PBEsol run on TiNi2Al (Fm-3m), (110) surface, 4.2 Å film (remark: doubtful: it includes the strain energy of another functional's geometry) finished: γ_surf = 2.06 J/m2
LDA run on rock-salt ZrN(110) surface, 8.0 Å film (remark: doubtful: it includes the strain energy of another functional's geometry) finished: γ_surf = 3.17 J/m2